Computed values

Calculations on Al_4 on TiN(111) whose next N layer is fully replaced by NH (adsorbed without reacting with the surface) with RPBE (remark: the same calculation in r2SCAN+rVV10 missed its lab check; an idealized termination) yield an energy of the heaped or upright form less the flat-lying form of -0.89 eV.